Simulation summary

| Compound | Space group | Method | Result |
|---|---|---|---|
| Pd3La2Si | Fmmm | r²SCAN | minimum Pd–Si interatomic distance 2.38 angstrom; minimum La–Pd interatomic distance 3.18 angstrom |
| Mg6In2N | Fm-3m | r²SCAN | minimum Mg–N interatomic distance 2.15 angstrom; minimum Mg–In interatomic distance 3.12 angstrom |
| HfLaGe | I4/mmm | r²SCAN | minimum Hf–Ge interatomic distance 2.89 angstrom; minimum La–Ge interatomic distance 3.19 angstrom |
| PuCeRb2S4 | P2/m | r2SCAN+rVV10 | minimum Pu–S interatomic distance 2.83 angstrom; minimum Ce–S interatomic distance 2.87 angstrom; minimum Rb–S interatomic distance 3.32 angstrom |
| Sn2RhCa2 | C2/m | r²SCAN | minimum Rh–Sn interatomic distance 2.62 angstrom; minimum Ca–Rh interatomic distance 3.17 angstrom; minimum Ca–Sn interatomic distance 3.22 angstrom |
| ZnCaF4 | Cmc2_1 | r²SCAN | minimum Zn–F interatomic distance 1.95 angstrom; minimum Ca–F interatomic distance 2.27 angstrom |
| Pd4NiFe | Cmmm | r²SCAN | minimum Fe–Pd interatomic distance 2.59 angstrom; minimum Ni–Pd interatomic distance 2.59 angstrom |
| AlRh2Sc8 | Imm2 | r²SCAN | minimum Sc–Rh interatomic distance 2.61 angstrom; minimum Sc–Al interatomic distance 2.77 angstrom |
| AlAgSr6 | I4/mmm | r²SCAN | minimum Sr–Ag interatomic distance 3.42 angstrom; minimum Sr–Al interatomic distance 3.42 angstrom; Sr–Sr nearest-neighbor distance 3.72 angstrom |
| CuMo3O10·H2O | Pnma | r²SCAN | minimum O–H interatomic distance 0.98 angstrom; minimum Mo–O interatomic distance 1.70 angstrom; minimum Cu–O interatomic distance 1.91 angstrom |
| Sr2W3O10 | C2/m | r2SCAN+U | minimum W–O interatomic distance 1.77 angstrom; minimum Sr–O interatomic distance 2.47 angstrom |
| NiY2Sb4 | P-4m2 | r2SCAN+rVV10 | minimum Ni–Sb interatomic distance 2.46 angstrom; Sb–Sb nearest-neighbor distance 3.04 angstrom; minimum Y–Ni interatomic distance 3.07 angstrom |
| C13H13N3O2 | P2_1 | r2SCAN+rVV10 | minimum H–N interatomic distance 1.02 angstrom; minimum C–H interatomic distance 1.08 angstrom; minimum C–O interatomic distance 1.26 angstrom; minimum C–N interatomic distance 1.32 angstrom; C–C nearest-neighbor distance 1.39 angstrom |
| Fr2YInI6 | Fm-3m | r2SCAN+rVV10 | minimum Y–I interatomic distance 3.00 angstrom; minimum In–I interatomic distance 3.25 angstrom; minimum Fr–I interatomic distance 4.42 angstrom |
| Cu3SrSe3 | R-3 | r²SCAN | minimum Cu–Se interatomic distance 2.43 angstrom; minimum Sr–Se interatomic distance 3.07 angstrom |
| Nb4C2BiAs | P-6m2 | r²SCAN | minimum Nb–C interatomic distance 2.20 angstrom; minimum Nb–As interatomic distance 2.67 angstrom; minimum Nb–Bi interatomic distance 3.02 angstrom |